First-principles data

SiF₄ adsorbed on Si-terminated PtSi(011) (axes b < a < c) with 10.1 Si per nm² adsorbed beforehand, 1.58 nm² cell by rev-vdW-DF2 => longest F-Si bond length within the adsorbate 1.58 Å